Formula, Symmetry, Theory, Magnetic moment [μ_B/atom]
TlOs(PO4)2, P-3, r2SCAN, 0.00
Ti5Pt4Ga, P4/mmm, r2SCAN, 0.00
PtCo3, "Pmmn, no. 59", r2SCAN, 1.51
CoMg4O5, "P-1, no. 2", r2SCAN+U, 0.00
Ga3Co4Zr2, "Cmce, no. 64", r2SCAN, 0.00
PdRb2FrF5, "P4/mbm, no. 127", r2SCAN, 0.00
Cs3AuF8, P63mc, r2SCAN, 0.00
CuPt2Pd2, "Immm, no. 71", r2SCAN, 0.17
PuLiNa2Cl6, "R3, no. 146", r2SCAN+U, 0.50
La2CdIn, Fm-3m, r2SCAN, 0.22
PdMgNaCl6, "C2/c, no. 15", r2SCAN, 0.11
Mn2LiRb3Cl9, "P-3m1, no. 164", r2SCAN+U+rVV10, 0.60
InMn2TlCl6, "C2/c, no. 15", r2SCAN+U+rVV10, 0.00
Cu2Rh5Cr, "I4/mmm, no. 139", r2SCAN, 0.15
Cu2AgTl2F7, "I4/mmm, no. 139", r2SCAN, 0.00
ReCaBa2O6, "Fm-3m, no. 225", r2SCAN, 0.10
Ni2Se3, "R-3c, no. 167", r2SCAN, 0.00
Co2CuSrF8, "Cmmm, no. 65", r2SCAN+U, 0.00
Mn2Sc6Sb, "Immm, no. 71", r2SCAN, 0.00
RuY6Te5, "C2/m, no. 12", r2SCAN+rVV10, 0.00
AuPt6Ni, "P4/mmm, no. 123", r2SCAN, 0.00
Pd4SrF12, "Im-3, no. 204", r2SCAN, 0.00
Cr3Hf2Si, "R-3m, no. 166", r2SCAN, 0.00
TiU2Na3N6, "C2/m, no. 12", r2SCAN, 0.00